compound, method, remark, thermochemical threshold energy at 0 K [eV]
gas-phase dissociative electron attachment e⁻ + La(OMe)2 → La(OMe)⁻ + OCH3, r2SCAN-D4//ωB97X-D3(BJ), not checked against measurements, 4.00